Rb2NiTe2 in Immm, +4.5% shear strain between [100] and [010]
functional: DFT-LDA
strain energy E$_s$: 3.981 meV atom⁻¹
shear component of the stress tensor: 0.897 GPa